According to r²SCAN on HSE06 geometries, C on O's site next to Ga on Hf's site in HfZrO4 (space group Pc) (polar orthorhombic phase, Hf and Zr in alternate (001) planes, charge 0, spin 1/2, on the O site with 2 Hf and 1 Zr at a mean 2.11 Å, about C1 symmetry, nucleus: Ga with 3 O at 1.83 to 1.97 Å and 1 C at 1.90 Å, part of the defect, 1.9 Å from the atom with the most spin) (remark: this charge is never the stable one; the isotropic part lacks core polarization; in a test radical the isotropic part was over 25% off the all-electron value) has an isotropic ⁶⁹Ga hyperfine coupling a of -240 MHz and an axial ⁶⁹Ga hyperfine coupling b (A∥ = a + 2b) of 7.83 MHz. At the r²SCAN+rVV10 level, I on Te's site in 2H-MoTe2 (space group P63/mmc) shows a distance from the I atom to its nearest neighbour, Mo (charge 0) of 2.75 Å and a displacement of the I atom from the lattice site (charge 0) of 0.05 Å. At the r²SCAN on HSE06 geometries level, the P–Al complex (P(Si)–Al(Si)) in zircon-type hafnium(IV) silicate (charge +1, spin 1/2, about Cs symmetry, nucleus: Si with 4 O at 1.63 Å, 3.31 Å from the atom with the most spin) (remark: the isotropic part lacks core polarization) shows an isotropic ²⁹Si hyperfine coupling a of 3.02 MHz and an axial ²⁹Si hyperfine coupling b (A∥ = a + 2b) of -0.27 MHz. At the HSE06 ΔSCF on r²SCAN geometries level, the Zr–Ge complex (Zr(La)–Ge(La)) in hexagonal lanthanum sesquioxide (space group P-3m1) (charge +2, atom: O with 1 Ge at 1.81 Å, 1 Zr at 2.20 Å and 2 La at 2.55 Å, 1.8 Å from the defect) (remark: such values missed their lab check) shows a core-level O 1s binding-energy shift (relative to the same site in the perfect crystal) of 1.56 eV and a core-level O 1s binding-energy shift (relative to the mean over O's sites in the perfect crystal) of 1.69 eV. According to r²SCAN+rVV10 on rev-vdW-DF2 geometries, an ordered monolayer of the thiol C11H22S (R-SH → RS* + ½ H2, R = undec-10-enyl) on clean gold (111) surface (Γ = 4.58 molecules nm⁻², 1/cell) (remark: this kind of calculation missed its lab check; without the metal adatoms that real thiolates bind; such changes were mostly too negative; without the herringbone reconstruction) has a change in work function on coating of -1.13 eV. At the B3LYP-D4/C-PCM level, the fifth intermediate in the aqueous cleavage of the Si-O bond of Si(NH2)2(OH)-OSiH3 (a cluster model of silicon oxynitride) by HF with H3PO4 (3 further explicit waters, etchant at 1 mol/L, its parts already together, associative path; at this point: adduct) shows a Si-O distance (bond to the leaving group) of 1.873 Å, a Si-F distance (new bond) of 1.692 Å and an angle between the new bond and the bond to the leaving group of 176 degrees. At the r²SCAN+rVV10 level, orthorhombic Pca2_1 ZrO2:Sc (6.25% of cation sites) with compensating vacancies on 1.56% and additional uncompensated vacancies on 3.12% of the O sites (zero external stress, single Zr30Sc2O61 SQS cell, concerted ferroelectric switching by O migration across the cation layers via Pbcm) shows a volume per cation site (at the transition state) of 32.73 Å³ and a theoretical band gap (at the transition state) of 1.02 eV. According to LAK on r²SCAN geometries, an In atom (with a share of the trapped electrons; neighbours O at 2.17, 2.19, 2.23, 2.38 and 2.50 Å; nearest metal In at 2.86 Å; 1.93 Å from the defect) at an O vacancy holding one H (charge -1; as H on metal; the missing O was bonded to 2 In and 1 Zn; nearest metals In at 1.8 Å, In at 1.9 Å, Zn at 2.2 Å, Ga at 3.3 Å and Zn at 3.5 Å) in amorphous InGaZnO4 quenched at 3 K/ps (remark: such values missed their lab check, which had only other elements; a learned potential made the glass; it may ionize in a larger cell; metals trap two of the electrons, and in HSE06 such forms are almost never as stable as charge +1) has a quadrupole coupling C_Q of ¹¹⁵In of -224 MHz and a field-gradient asymmetry η of 0.44. At the ωB97X-D3(BJ) level, the reactant complex of the gas-phase ligand exchange Ta((CH3)3CN)(N(CH3)2)3 + Al(CH3)2Cl → Ta((CH3)3CN)(N(CH3)2)2Cl + Al(N(CH3)2)(CH3)2 (singlet state) shows a Ta-N distance (bond that the reaction breaks) of 1.98 Å, a Ta-N Mayer bond order (bond that the reaction breaks) of 1.20, a Al-Cl distance (bond that the reaction breaks) of 2.28 Å, a Al-Cl Mayer bond order (bond that the reaction breaks) of 0.65, a Ta-Cl distance (bond that the reaction forms) of 2.67 Å and a Ta-Cl Mayer bond order (bond that the reaction forms) of 0.45. At the r²SCAN ΔSCF level, an interstitial Rh atom in 4H-carborundum (space group P63mc) (4H polytype, charge +3, atom: C with 4 Si at 1.92 to 2.00 Å and 1 Rh at 2.20 Å, 2.2 Å from the defect) (remark: such values missed their lab check) shows a core-level C 1s binding-energy shift (relative to the same site in the perfect crystal) of 2.09 eV, a core-level C 1s binding-energy shift (relative to the mean over C's sites in the perfect crystal) of 2.11 eV, an initial-state part of the C 1s shift (relative to the same site in the perfect crystal) of 2.44 eV and a final-state (screening) part of the C 1s shift (relative to the same site in the perfect crystal) of -0.35 eV. At the HSE06-D3(BJ)//r²SCAN+rVV10 with a CCSD(T) cluster correction level, the reaction BH3(g) + Cl* → BH2* + HCl(g) (exchange with a surface group; the two bonds swap partners) at a surface Ge atom on Cl-terminated Ge(111) (1.25 nm² supercell) (remark: not checked against measurements) shows an adsorption energy before reaction (negative if bound) of -0.14 eV, a reaction energy (from the separated reactants to the separated products) of 0.39 eV, a reaction energy (from the separated reactants to the adsorbed products, before desorption) of 0.26 eV and a desorption energy of the gaseous product of 0.13 eV. According to harmonic transition-state theory on r²SCAN+rVV10//rev-vdW-DF2, the loss of one Cl atom from adsorbed HfH(NH)Cl to the Hf/N-terminated HfN(100) surface, leaving HfH(NH)* and Cl* (remark: the same calculation in rev-vdW-DF2 missed its lab check on barriers) has a log10 of the forward rate constant in s⁻¹ (200 °C) of 2.6, a log10 of the forward rate constant in s⁻¹ (300 °C) of 4.4, a log10 of the forward rate constant in s⁻¹ (400 °C) of 5.7 and a log10 of the backward rate constant in s⁻¹ (300 °C, per site at unit coverages) of 7.8. According to HSE06 on r²SCAN geometries, an O atom (bonded to 1 In, 1 Ga and 1 Zn; 3.40 Å from the defect) at an O vacancy (charge 0; the missing O was bonded to 4 In; nearest metals In at 2.0 Å, In at 2.1 Å, In at 2.5 Å, In at 2.7 Å and Ga at 3.4 Å) in amorphous mixed oxide of indium, gallium and zinc in the atomic proportions 4:1:1 (remark: such values missed their lab check; a learned potential made the glass) has a quadrupole coupling C_Q of ¹⁷O of 5.44 MHz. At the DFT-r2SCAN level, interstitial carbon close to the interface of Al2O3 with the (0001) face of 4H-SiC (5.4 Å into the 4H-SiC from interface 2, the C face, (000-1), of 4H-SiC against Al2O3, bonded to 1 C + 2 Si at charge +2, bonded to 4 Si at charge -2, Fermi level at the VBM of 4H-SiC, against graphite) (remark: one site in one model; its depth differs with its charge; not checked against measurements) shows a formation energy (charge +2) of 4.46 eV and a formation energy (charge -1) of 8.38 eV. At the LDA on r²SCAN+rVV10 geometries level, a ferroelectric o-phase (Pca21) Hf0.5Zr0.5O2 (001) layer between two grounded Mo (110) contacts (8 cation planes thick, ordered alloy, bcc Mo strained to fit the film, abrupt single-domain model, polarization counted from cubic fluorite, with 1/2 O removed and 1/2 F added for each outermost cation at its top interface, polarized toward the top interface) (remark: not checked against measurements) shows an out-of-plane electric field in the film (negative if it opposes the polarization) of 0.3 MV/cm. According to r²SCAN+rVV10, a ferroelectric o-phase (Pca21) ZrO2 (001) layer between two grounded Mo (110) contacts (8 cation planes thick, bcc Mo strained to fit the film, abrupt single-domain model, polarization counted from cubic fluorite, with 1/2 O removed and 1/2 F added for each outermost cation at its top interface, polarized away from the top interface, at the interface that the polarization points away from) (remark: not checked against measurements) has a greatest height of the film's O beyond its outermost cations of 1.39 Å. According to rev-vdW-DF2, subsurface interstitial C under the TiN(100) surface (1.4 C atoms/nm², most stable site up to 2.15 Å deep) (remark: a host atom moved far off its site) has a largest displacement of a host atom of 1.49 Å and a strain energy of the host lattice of 3.24 eV. At the DD-PBE0 on r²SCAN geometries level, an extra Ti atom in silicon-rich hydrogenated amorphous silicon nitride (SiN:H) with 13% H (charge +3, Fermi level at mid-gap, mean over cells' lowest sites) (remark: not checked against measurements; the glass is a bond-switching model; the guest binds to a flaw of the glass in some cells) shows a solution energy (against a free Ti atom) of -1.00 eV. At the rev-vdW-DF2//r²SCAN+rVV10 level, MoO2Cl2 adsorbed on fluorinated bixbyite In2O3(111), with 10.1 F per nm² (coverage 0.56 per nm², reacted: MoO2FCl2 (with F from the surface, on F and In)) (remark: not checked against measurements; one of several forms of this termination; other products may be lower) shows a reactive adsorption energy from the gas (negative if exothermic) of -1.33 eV. At the RPBE//rev-vdW-DF2 level, iPr-dad adsorbed on Ni/Si-terminated NiSi(010) (axes b < a < c) (iPr-dad: 1,4-diisopropyl-1,4-diazabutadiene) (remark: the same calculation in rev-vdW-DF2 missed its lab check on binding energies; may include a sideways shift of the top layer, which this method favours) shows a harmonic free energy of adsorption at 10 Pa (200 °C) of 0.32 eV, a harmonic free energy of adsorption at 10 Pa (300 °C) of 0.64 eV and a harmonic free energy of adsorption at 10 Pa (400 °C) of 0.95 eV. At the HSE06-D3(BJ)//r²SCAN+rVV10 with a CCSD(T) cluster correction level, the reaction O-H* + O-SiHMe(OEt)* → (O)2SiHMe* + EtOH (later ligand exchange; following O-H* + SiHMe(OEt)2 → O-SiHMe(OEt)* + EtOH; the grafted Si is bonded to one O of the surface) on OH-terminated amorphous SiO2 (4.1 OH nm⁻²) (cell area 1.45 nm²) (remark: r2SCAN+rVV10 missed its lab check on barriers; one patch of a glass that a learned potential made; the reference surface relaxed to a lower form) shows an activation barrier of 1.57 eV and a reverse barrier (from the adsorbed products) of 1.14 eV. According to LAK with a full core hole on r²SCAN geometries, an O atom (neighbours Ga at 1.80 Å (which has 4 O), In at 2.05 Å (6 O), In at 2.11 Å (6 O)) in amorphous In-Ga oxide (In:Ga = 2:1) (defect-free, quenched sample 1, rearranged to a lower form, 1 eV broadening, energy scale calibrated to ZnO's measured peak) (remark: not checked against measurements; a learned potential made the glass) has a peak cross-section of the O K-edge absorption (1st of 2 peaks) of 0.98 Mb and a peak cross-section of the O K-edge absorption (2nd of 2 peaks) of 0.90 Mb. At the r²SCAN on r²SCAN+rVV10 geometries level, a C atom (bonded to 3 H and C; one of 4 alike) of intact adsorbed Hf(NEtMe)4 on hydroxylated monoclinic ZrO2(-111), with 4.5 bridging OH per nm² (coverage 0.75 per nm²) (remark: at best metastable, as a reacted form is lower; a bond of the surface opens) shows a Bader charge of C (ground state) of 0.08 e, a Bader charge of C (with the core hole, counting its charge) of -1.09 e, an adsorbate's gain of Bader electrons with the core hole (which overstates the charge transfer) of 0.16 and a range of the initial-state C 1s shifts over the like atoms (highest less lowest) of 0.29 eV. At the LAK on r²SCAN geometries level, an O atom (bonded to 2 Ga and 1 Zn; 3.28 Å from the defect) at interstitial H (charge +1; as a hydroxyl; nearest metals Ga at 2.4 Å, Zn at 2.5 Å, Zn at 2.5 Å, Ga at 2.6 Å and Ga at 2.8 Å) in amorphous gallium zinc oxide with an atomic Ga:Zn ratio of 5:1 (remark: such values missed their lab check; a learned potential made the glass; the sign means little, as η is near 1) shows a quadrupole coupling C_Q of ¹⁷O of -3.45 MHz.